DFT results

At the PBEsol level, anticotunnite Li₂S shows a density of 1.813 g/cm³, a nearest-neighbor distance averaged over all atoms of 2.411 Å, a lattice parameter a of 6.229 Å, a length of lattice vector b of 3.764 Å, a lattice parameter c of 7.178 Å and a mean radius of the first coordination shell around the lithium site of 2.462 Å. In the lab, Li2S (Fm-3m) shows a density of 1.66 g/cm³.

According to r2SCAN, KWN2F in P4/mmm (on the lattice of RbWN2F) has a DOS near EF (about ±0.2 eV) of 0.324 states/eV per atom.

At the MACE-MPA-0 (machine-learned potential) level, VSnS₄ in Cmmm shows a volume of 20.7 Å3/atom.

According to r2SCAN, ZrMo₃N₄ in P3̄m1 has a volume of 10.5 Å3/atom.

According to r2SCAN, ordered Mg₀.₅Zn₀.₅Te in R3m (at a pressure of 0.5 GPa) has a calculated energy band gap of 1.96 eV.

At the PBEsol level, Zn₃InGaO₆ in R3m (biaxial ε∥ = +1.2%, (0001) plane) shows an energy relative to the unstrained structure of 2.638 meV atom⁻¹ and a mean in-plane stress (negative in compression) of 2.980 GPa.

At the PW91 level, AlBN₂ in P3m1 shows an average electronic part of the relative permittivity of 4.888.

At the SCAN level, Ta2CN in P-6m2 (+2.4% uniaxial strain along [0001]) shows a DOS near EF (about ±0.2 eV) of 0.489 states/eV per atom, an average electron speed at the Fermi level of 4.072 10⁵ m/s, an energy relative to the unstrained structure of 14.90 meV atom⁻¹ and a longitudinal stress in uniaxial tension (+) or compression (−) of 17.97 GPa.